[vdW-DF3-opt2] monoclinic TlTaO4 in P2/c: atomic volume = 13.0 Å3/atom
[GGA-PBEsol] NbW4CrN6 in P-6m2, spins ferromagnetic: stiffness matrix element C13 = 222.4 GPa, stiffness matrix element C33 = 787.4 GPa, stiffness matrix element C44 = 124.2 GPa, maximum spin magnetic moment on a single atom = 0.401 μ_B, ν_H = 0.283, v_L (polycrystal) = 6.684 km s⁻¹
[PET-OMat-S (machine-learned potential)] PtFe4Ni3 in C2, +3% uniaxial strain along [100]: strain energy per atom = 6.524 meV atom⁻¹, σ_uniaxial (tensile > 0) = 5.458 GPa
[GGA-PBEsol] orthorhombic TaMoRuNi5 in Pmm2: formation energy per atom = -0.15 eV per atom
[BEEF-vdW] tetragonal TiPtNiCd in I-4m2: atomic volume = 15.6 Å3/atom
[PET-MAD-S 1.6 (machine-learned potential)] Rb2Sc2As2S in I4/mmm: formation energy per atom = -1.23 eV per atom
[HSE06+D3(BJ)] triclinic C4H5NO4Se in P-1, uniaxial [010] strain of +1.6%: calculated smallest direct gap = 4.781 eV
[GGA-PBEsol] PuPt in Pm-3m: mass per unit volume = 17.71 g/cc, average nearest-neighbor distance = 2.990 Å, lattice constant a = 3.453 Å, minimum distance from Pt to any other atom = 2.990 Å
[GGA-PBEsol] orthorhombic FePtNi14 in Amm2, (100) plane strained biaxially by -2.25%: atomic volume = 10.5 Å3/atom
[r²SCAN] rhombohedral Al5B2P2As5 in R3m, (0001) plane strained biaxially by +2%: strain component in the direction normal to (0001) = -0.853 %
[SevenNet-0+D3(BJ) (machine-learned potential)] rhombohedral Sc4InAl2N7 in R-3m: formation energy per atom = -1.52 eV per atom
[BEEF-vdW] cubic WCu7 in Fm-3m: electronic density of states near the Fermi level (within about 0.2 eV) = 1.085 states/eV per atom
[HSE] monoclinic HgTl2PbBr4 in C2/m, (100) plane strained biaxially by -0.5%: calculated band gap = 2.39 eV
[r²SCAN] monoclinic Cd5Be3S7Te in Cm: electron effective mass = 0.22 mₑ
[HSE12] trigonal Co6PtGe4 in P3m1 (remark: doubtful): atomic volume = 13.9 Å3/atom
[r2SCAN+D3(BJ)] trigonal NbPt4Se8Te2 in P3m1, pressurized to 2 GPa: lattice constant a = 3.729 Å, lattice constant c = 26.46 Å, mass per unit volume = 9.174 g/cc, average nearest-neighbor distance = 2.553 Å, shortest Pt–X distance (X in the first shell) = 2.503 Å, longest Pt–neighbour distance in the first coordination sphere = 2.609 Å